Calculations on Ga$_2$Na$_2$Te$_3$ [R32, no. 155] with r2SCANh yield a calculated direct gap E$_g$^dir of 2.25 eV, a calculated band-gap energy (incl. SOC) of 2.06 eV, a density of 4.44 g/cm³ and an energy relative to competing phases of 29 meV atom⁻¹. With r2SCAN+rVV10, we obtain for MoAl$_2$GaTe$_6$ [P1, no. 1] a density of 5.39 g/cm³, an energy relative to competing phases of 42 meV atom⁻¹ and an E$_{coh}$ per atom of 3.55 eV per atom. Calculations on YZr2NbO8 [Fmm2] with DFT-r2SCAN yield a net magnetic moment μ of 0.00 μB per atom. Calculations on MgGeO$_3$ [R$\bar{3}$c, no. 167] with DFT-r2SCAN yield an E$_f$ of -2.14 eV per atom. Experiment gives MgGeO3 (phase not stated) a formation enthalpy of -1208.3 kJ/mol (298 K). With DFT-r2SCAN, we obtain for the (1 1 0) surface plane of Au$_2$V$_5$Nb [P$\bar{4}$m2, no. 115] a workfunction of 4.26 eV. With r2SCAN+rVV10, we obtain for Mn2HfSe4 [Pbam] a density of 6.56 g/cm³, an energy relative to competing phases of 30 meV atom⁻¹ and an E$_{coh}$ per atom of 4.65 eV per atom. Calculations on GaZnV$_5$Ti [Cmmm, no. 65] (double counting: fixed, bands: pbesol, kelvin: 600) with PBEsol+DMFT at 600 K with a fixed double counting, paramagnetic yield a paramagnetic DMFT band gap of 0.0 eV, a DFT+DMFT mass enhancement factor of 1.51, a coefficient of the T-linear electronic heat capacity per formula unit in DMFT of 51.0 mJ/(mol K²), a largest dynamically screened local magnetic moment along a single axis in the paramagnetic phase (DMFT) of 0.59 μ_B and a highest DMFT-calculated instantaneous local moment along the quantization axis of 2.00 μ_B. With DFT-r2SCAN, we obtain for LaCoGe [P4/nmm] an elastic shear modulus of 34 GPa and a Young's modulus (Y) of 87 GPa. With DFT-r2SCAN, we obtain for GaZn$_3$N$_3$ [P2$_1$/m, no. 11] a density of 6.31 g/cm³, an energy relative to competing phases of 26 meV atom⁻¹ and an E$_{coh}$ per atom of 3.27 eV per atom. With r2SCAN+rVV10, we obtain for Cu2HgBeO5 [P1] an E$_f$ of -1.07 eV per atom. Calculations on WSe$_3$ [P3, no. 143] with r2SCAN+rVV10 yield an E$_f$ of -0.41 eV per atom. Calculations on Al$_2$Cr$_3$Ge [P$\bar{3}$m1, no. 164] (double counting: fixed, bands: r2scan, kelvin: 600) with r2SCAN+DMFT at 600 K with a fixed double counting yield a magnetic-ion share of the DMFT DOS at the gap edge where that share is smaller (0 if gapless or if a wide band sets the gap) of 0.00 %.